Calculated properties

r2SCAN run on HfPt5P (P4/mmm) finished: ωp = 3.31 eV, vF,rms = 4.34 ×10⁵ m/s, resistivity–mean free path product (ρλ) = 22.6 ×10⁻¹⁶ Ω m², smallest intraband plasma frequency = 2.99 eV, maximum Drude plasma frequency = 3.46 eV, electrical resistivity times electron mean free path (ρ·λ) for transport along the best axis = 19.8 ×10⁻¹⁶ Ω m²
r2SCAN run on InAlSn (F-43m) finished: ωp = 3.81 eV, vF,rms = 7.27 ×10⁵ m/s, resistivity–mean free path product (ρλ) = 30.0 ×10⁻¹⁶ Ω m²
r2SCAN run on YbIr (Pm-3m) finished: ωp = 5.35 eV, vF,rms = 3.24 ×10⁵ m/s, resistivity–mean free path product (ρλ) = 9.53 ×10⁻¹⁶ Ω m², spin polarization of the current = 51 %
r2SCAN run on Ca2LaPt3 intermetallic (Cmmm) finished: ωp = 4.67 eV, vF,rms = 7.42 ×10⁵ m/s, resistivity–mean free path product (ρλ) = 17.5 ×10⁻¹⁶ Ω m², smallest intraband plasma frequency = 4.60 eV, maximum Drude plasma frequency = 4.72 eV, electrical resistivity times electron mean free path (ρ·λ) for transport along the best axis = 17.3 ×10⁻¹⁶ Ω m²
r2SCAN run on YSc3 intermetallic (Cmcm) finished: ωp = 2.55 eV, vF,rms = 2.77 ×10⁵ m/s, resistivity–mean free path product (ρλ) = 22.2 ×10⁻¹⁶ Ω m², smallest intraband plasma frequency = 2.05 eV, maximum Drude plasma frequency = 3.32 eV, electrical resistivity times electron mean free path (ρ·λ) for transport along the best axis = 13.7 ×10⁻¹⁶ Ω m²
r2SCAN run on RhPd6Ag (P4/mmm) finished: ωp = 4.90 eV, vF,rms = 3.87 ×10⁵ m/s, resistivity–mean free path product (ρλ) = 10.3 ×10⁻¹⁶ Ω m², smallest intraband plasma frequency = 4.26 eV, maximum Drude plasma frequency = 5.20 eV, electrical resistivity times electron mean free path (ρ·λ) for transport along the best axis = 9.03 ×10⁻¹⁶ Ω m²
r2SCAN run on Gd7O12 (R-3) finished: ωp = 1.06 eV, vF,rms = 1.09 ×10⁵ m/s, resistivity–mean free path product (ρλ) = 51.3 ×10⁻¹⁶ Ω m², smallest intraband plasma frequency = 1.06 eV, maximum Drude plasma frequency = 1.06 eV, electrical resistivity times electron mean free path (ρ·λ) for transport along the best axis = 50.8 ×10⁻¹⁶ Ω m²
r2SCAN run on ScZrCoIr intermetallic (F-43m) finished: ωp = 3.57 eV, vF,rms = 5.05 ×10⁵ m/s, resistivity–mean free path product (ρλ) = 19.9 ×10⁻¹⁶ Ω m², spin polarization of the current = 84 %
r2SCAN run on YPtZn2Al (Imm2) finished: ωp = 5.91 eV, vF,rms = 7.12 ×10⁵ m/s, resistivity–mean free path product (ρλ) = 10.4 ×10⁻¹⁶ Ω m², smallest intraband plasma frequency = 5.40 eV, maximum Drude plasma frequency = 6.62 eV, electrical resistivity times electron mean free path (ρ·λ) for transport along the best axis = 8.51 ×10⁻¹⁶ Ω m²
r2SCAN run on Ag4ZnAl3 (I4/mmm) finished: ωp = 7.52 eV, vF,rms = 11.0 ×10⁵ m/s, resistivity–mean free path product (ρλ) = 10.5 ×10⁻¹⁶ Ω m², smallest intraband plasma frequency = 7.50 eV, maximum Drude plasma frequency = 7.53 eV, electrical resistivity times electron mean free path (ρ·λ) for transport along the best axis = 10.4 ×10⁻¹⁶ Ω m²
r2SCAN run on Ca6Au3N (calcium gold nitride) (P21/c) finished: ωp = 1.47 eV, vF,rms = 2.41 ×10⁵ m/s, resistivity–mean free path product (ρλ) = 59.1 ×10⁻¹⁶ Ω m², smallest intraband plasma frequency = 1.37 eV, maximum Drude plasma frequency = 1.55 eV, electrical resistivity times electron mean free path (ρ·λ) for transport along the best axis = 53.7 ×10⁻¹⁶ Ω m²
r2SCAN run on La2Ir3In5 (Cmc21) finished: ωp = 2.66 eV, vF,rms = 3.33 ×10⁵ m/s, resistivity–mean free path product (ρλ) = 25.0 ×10⁻¹⁶ Ω m², smallest intraband plasma frequency = 1.40 eV, maximum Drude plasma frequency = 3.94 eV, electrical resistivity times electron mean free path (ρ·λ) for transport along the best axis = 12.3 ×10⁻¹⁶ Ω m²
r2SCAN run on MgSn3 intermetallic (Pm-3m) finished: ωp = 7.29 eV, vF,rms = 12.3 ×10⁵ m/s, resistivity–mean free path product (ρλ) = 12.0 ×10⁻¹⁶ Ω m²
r2SCAN run on CoRuP4 (cobalt ruthenium phosphide) (P2/m) finished: ωp = 2.19 eV, vF,rms = 3.92 ×10⁵ m/s, resistivity–mean free path product (ρλ) = 40.9 ×10⁻¹⁶ Ω m², smallest intraband plasma frequency = 1.56 eV, maximum Drude plasma frequency = 2.91 eV, electrical resistivity times electron mean free path (ρ·λ) for transport along the best axis = 23.2 ×10⁻¹⁶ Ω m²
r2SCAN run on Zr2TiAuC (zirconium titanium gold carbide) (P4/mmm) finished: ωp = 2.96 eV, vF,rms = 3.80 ×10⁵ m/s, resistivity–mean free path product (ρλ) = 22.9 ×10⁻¹⁶ Ω m², smallest intraband plasma frequency = 2.84 eV, maximum Drude plasma frequency = 3.01 eV, electrical resistivity times electron mean free path (ρ·λ) for transport along the best axis = 21.3 ×10⁻¹⁶ Ω m²
r2SCAN run on GdCu2Sn2 intermetallic (P4/nmm) finished: ωp = 4.11 eV, vF,rms = 6.45 ×10⁵ m/s, resistivity–mean free path product (ρλ) = 19.8 ×10⁻¹⁶ Ω m², smallest intraband plasma frequency = 3.34 eV, maximum Drude plasma frequency = 4.45 eV, electrical resistivity times electron mean free path (ρ·λ) for transport along the best axis = 17.1 ×10⁻¹⁶ Ω m²
r2SCAN run on CaPtGa4 (Cmcm) finished: ωp = 5.00 eV, vF,rms = 7.89 ×10⁵ m/s, resistivity–mean free path product (ρλ) = 16.5 ×10⁻¹⁶ Ω m², smallest intraband plasma frequency = 4.09 eV, maximum Drude plasma frequency = 5.90 eV, electrical resistivity times electron mean free path (ρ·λ) for transport along the best axis = 12.1 ×10⁻¹⁶ Ω m²
r2SCAN run on SrCdInGa2 intermetallic (I-4m2) finished: ωp = 4.77 eV, vF,rms = 9.27 ×10⁵ m/s, resistivity–mean free path product (ρλ) = 21.3 ×10⁻¹⁶ Ω m², smallest intraband plasma frequency = 3.67 eV, maximum Drude plasma frequency = 5.24 eV, electrical resistivity times electron mean free path (ρ·λ) for transport along the best axis = 18.3 ×10⁻¹⁶ Ω m²
r2SCAN run on CaGeSi (R-3m) finished: ωp = 2.72 eV, vF,rms = 6.42 ×10⁵ m/s, resistivity–mean free path product (ρλ) = 44.3 ×10⁻¹⁶ Ω m², smallest intraband plasma frequency = 2.18 eV, maximum Drude plasma frequency = 2.95 eV, electrical resistivity times electron mean free path (ρ·λ) for transport along the best axis = 35.3 ×10⁻¹⁶ Ω m²
r2SCAN run on Ta2NbMo3 intermetallic (P4/mmm) finished: ωp = 7.58 eV, vF,rms = 8.26 ×10⁵ m/s, resistivity–mean free path product (ρλ) = 7.48 ×10⁻¹⁶ Ω m², smallest intraband plasma frequency = 6.79 eV, maximum Drude plasma frequency = 7.95 eV, electrical resistivity times electron mean free path (ρ·λ) for transport along the best axis = 6.84 ×10⁻¹⁶ Ω m²
r2SCAN run on ScCo2Si4 (scandium cobalt silicide) (Pnma) finished: ωp = 3.24 eV, vF,rms = 4.70 ×10⁵ m/s, resistivity–mean free path product (ρλ) = 23.0 ×10⁻¹⁶ Ω m², smallest intraband plasma frequency = 1.73 eV, maximum Drude plasma frequency = 4.86 eV, electrical resistivity times electron mean free path (ρ·λ) for transport along the best axis = 10.7 ×10⁻¹⁶ Ω m²
r2SCAN run on Fe2RuGa intermetallic (F-43m) finished: ωp = 4.67 eV, vF,rms = 4.38 ×10⁵ m/s, resistivity–mean free path product (ρλ) = 11.4 ×10⁻¹⁶ Ω m², spin polarization of the current = 36 %
r2SCAN run on La3PdSn3 intermetallic (C2/m) finished: ωp = 1.46 eV, vF,rms = 1.92 ×10⁵ m/s, resistivity–mean free path product (ρλ) = 52.9 ×10⁻¹⁶ Ω m², smallest intraband plasma frequency = 1.13 eV, maximum Drude plasma frequency = 1.74 eV, electrical resistivity times electron mean free path (ρ·λ) for transport along the best axis = 36.7 ×10⁻¹⁶ Ω m²
r2SCAN run on Rh5CuZn6 intermetallic (Immm) finished: ωp = 5.13 eV, vF,rms = 5.69 ×10⁵ m/s, resistivity–mean free path product (ρλ) = 12.2 ×10⁻¹⁶ Ω m², smallest intraband plasma frequency = 4.79 eV, maximum Drude plasma frequency = 5.61 eV, electrical resistivity times electron mean free path (ρ·λ) for transport along the best axis = 10.7 ×10⁻¹⁶ Ω m²